DFT results

We ran r2SCAN+D3(BJ) on InGa2SbBi2 [P3m1, #156] (+0.75% biaxial strain parallel to (0001)) and found that its density of states within about 0.2 eV of the Fermi energy is 0.050 states/eV per atom, its energy relative to the unstrained structure is 1.037 meV atom⁻¹ and its average in-plane normal stress (+ tensile, − compressive) is 0.690 GPa.

When vanadium dioxide [Fm-3m, #225] is calculated with GGA-PBEsol, the density of states within about 0.2 eV of the Fermi energy is 0.654 states/eV per atom, the average band velocity magnitude at E_F is 1.484 10⁵ m/s, the near-E_F spin polarization is 100 % and the largest local spin magnetic moment μ_spin is 1.112 Bohr magnetons.

We ran PW91 on copper [Fm-3m, #225] and found that its density of states within about 0.2 eV of the Fermi energy is 0.291 states/eV per atom, its average band velocity magnitude at E_F is 11.33 10⁵ m/s, its Hill-averaged shear modulus G_H is 53.69 GPa, its VRH Young's modulus is 143.9 GPa, its C11 is 184.7 GPa and its C12 is 132.9 GPa. In the lab, it shows a shear modulus of 48 GPa (bulk), a Young's modulus of 130 GPa (soft), a C11 of 168 GPa (fcc, single crystal, 298 K) and a C12 of 121.4 GPa (fcc).

When Hf4CN3 [I4/mmm, #139] (P = 16 GPa) is calculated with r²SCAN, the density of states within about 0.2 eV of the Fermi energy is 0.234 states/eV per atom.

When ordered Si0.5Sn0.5 [Pm-3m, #221] is calculated with GGA-PBE, the density of states within about 0.2 eV of the Fermi energy is 0.559 states/eV per atom, the average band velocity magnitude at E_F is 13.53 10⁵ m/s and the energy difference ΔE with respect to the R-3m phase is 230.5 meV atom⁻¹.

We ran GGA-PBE on Nb2Co3Ag [R-3m] and found that its density of states within about 0.2 eV of the Fermi energy is 1.523 states/eV per atom, its near-E_F spin polarization is -17.96 % and its largest local spin magnetic moment μ_spin is 1.359 Bohr magnetons.

We ran GGA-PBEsol on La3YN [Pm-3m] and found that its density of states within about 0.2 eV of the Fermi energy is 1.043 states/eV per atom, its Hill-averaged shear modulus G_H is 29.94 GPa, its VRH Young's modulus is 76.24 GPa, its C11 is 90.06 GPa, its C12 is 38.94 GPa and its C44 is 33.28 GPa.

We ran revTPSS on Mn2Te3 [R-3, #148] and found that its density of states within about 0.2 eV of the Fermi energy is 0.637 states/eV per atom and its largest local spin magnetic moment μ_spin is 2.895 Bohr magnetons.

When MoTi [C2/m, #12] (uniaxial strain ∥ [001]: +2.25%) is calculated with BLYP, the density of states within about 0.2 eV of the Fermi energy is 1.316 states/eV per atom.

When hexagonal close-packed magnesium is calculated with rSCAN (remark: doubtful), the density of states within about 0.2 eV of the Fermi energy is 0.344 states/eV per atom.

When GaRhLi2 [F-43m, #216] is calculated with LDA, the density of states within about 0.2 eV of the Fermi energy is 0.317 states/eV per atom and the average band velocity magnitude at E_F is 7.976 10⁵ m/s.

When PbSi3C2Ge2 [P3m1, #156] is calculated with LDA (remark: doubtful), the density of states within about 0.2 eV of the Fermi energy is 0.164 states/eV per atom.

We ran GGA-PBE on MoNbN2 [P-3m1, #164] and found that its density of states within about 0.2 eV of the Fermi energy is 0.406 states/eV per atom and its average band velocity magnitude at E_F is 5.923 10⁵ m/s.

We ran LDA on 1T-platinum diselenide [P-3m1, #164] (-2.25% biaxial strain parallel to (0001)) and found that its density of states within about 0.2 eV of the Fermi energy is 0.254 states/eV per atom, its average band velocity magnitude at E_F is 4.692 10⁵ m/s, its energy relative to the unstrained structure is 13.54 meV atom⁻¹ and its average in-plane normal stress (+ tensile, − compressive) is -4.872 GPa.

When TaMoN2 [P-6m2] is calculated with r²SCAN, the density of states within about 0.2 eV of the Fermi energy is 0.392 states/eV per atom.

We ran r²SCAN on Pb3Mg [Pm-3m, #221] (lattice parameters set to MgIn3 values) and found that its density of states within about 0.2 eV of the Fermi energy is 0.336 states/eV per atom.

When MnFeCo2Ni4 [Pmm2] (+1.5% shear strain between [010] and [001]) is calculated with GGA-PBEsol, the density of states within about 0.2 eV of the Fermi energy is 0.986 states/eV per atom, the near-E_F spin polarization is -8.75 %, the largest local spin magnetic moment μ_spin is 2.901 Bohr magnetons, the energy relative to the unstrained structure is 1.125 meV atom⁻¹ and the shearing stress (τ) is 2.284 GPa.

When MoNaS3 [Pm-3m, #221] (P = 1.5 GPa) is calculated with GGA-PBE, the density of states within about 0.2 eV of the Fermi energy is 0.556 states/eV per atom.

When NiPdIr2Si4 [Pm, #6] (+1.5% shear deformation between [100] and [010]) is calculated with rev-vdW-DF2, the density of states within about 0.2 eV of the Fermi energy is 0.268 states/eV per atom.

We ran GGA-PBEsol on WTiN2 [P-6m2, #187] (P = 4 GPa) and found that its density of states within about 0.2 eV of the Fermi energy is 0.475 states/eV per atom and its average band velocity magnitude at E_F is 2.528 10⁵ m/s.

When SnPbSb2 [R3m, #160] (lattice parameters set to PbSnBi2 values) is calculated with GGA-PBE, the density of states within about 0.2 eV of the Fermi energy is 0.661 states/eV per atom and the average band velocity magnitude at E_F is 7.280 10⁵ m/s.

When Al4Pt [Ccce, #68] (lattice parameters set to CoAl4 values) is calculated with GGA-PBEsol, the density of states within about 0.2 eV of the Fermi energy is 0.409 states/eV per atom.

We ran GGA-PBEsol on PdY2O4 [I4/mmm, #139] and found that its density of states within about 0.2 eV of the Fermi energy is 0.273 states/eV per atom.

When Sr2ZrRuO6 [I4/m] is calculated with WC, the density of states within about 0.2 eV of the Fermi energy is 0.258 states/eV per atom, the near-E_F spin polarization is -94.69 % and the largest local spin magnetic moment μ_spin is 1.227 Bohr magnetons.

We ran GGA-PBEsol on GaAlNBi [Pmm2, #25] and found that its density of states within about 0.2 eV of the Fermi energy is 0.399 states/eV per atom.

We ran PBEsol+D3 on Sn3CuO4 [Pmm2, #25] (P = 4.5 GPa) and found that its density of states within about 0.2 eV of the Fermi energy is 0.279 states/eV per atom and its largest local spin magnetic moment μ_spin is 0.005 Bohr magnetons.

When ScAuGa [P63mc] (-0.8% biaxial strain in the (0001) plane) is calculated with GGA-PBE, the density of states within about 0.2 eV of the Fermi energy is 0.680 states/eV per atom, the energy relative to the unstrained structure is 1.682 meV atom⁻¹ and the average in-plane normal stress (+ tensile, − compressive) is -1.812 GPa.

We ran r2SCAN+rVV10 on ReSTe [R3m, #160] (-1% biaxial strain parallel to (0001)) and found that its density of states within about 0.2 eV of the Fermi energy is 0.750 states/eV per atom and its average band velocity magnitude at E_F is 3.161 10⁵ m/s.

We ran RPBE on Cd2Pt2RuCr [R3m, #160] (remark: doubtful) and found that its density of states within about 0.2 eV of the Fermi energy is 0.676 states/eV per atom, its near-E_F spin polarization is 26.25 % and its largest local spin magnetic moment μ_spin is 3.620 Bohr magnetons.

We ran LDA on Heusler AlMn2V and found that its density of states within about 0.2 eV of the Fermi energy is 0.839 states/eV per atom, its average band velocity magnitude at E_F is 2.301 10⁵ m/s, its near-E_F spin polarization is -57.96 % and its largest local spin magnetic moment μ_spin is 1.094 Bohr magnetons. Measurements on AlMn2V (Fm-3m) find an ordered moment of 1.5 μB (L21, for Mn, 298 K, neutron powder diffraction).

When Be2YNbSi2 [P-3m1] is calculated with LDA, the density of states within about 0.2 eV of the Fermi energy is 0.208 states/eV per atom.

We ran SCAN on SnCuO2 [P4mm, #99] (uniaxial strain ∥ [001]: +4.5%) and found that its density of states within about 0.2 eV of the Fermi energy is 0.347 states/eV per atom and its average band velocity magnitude at E_F is 3.879 10⁵ m/s.